Q: What does GGA-PBEsol give for HfNb2WO8 in Pmmm (remark: doubtful: the cell and its end members may not have kept one structure)?
A: The mixing energy relative to HfNb3O8 and HfW3O8 in the Pmmm structure is 8.193 meV per atom.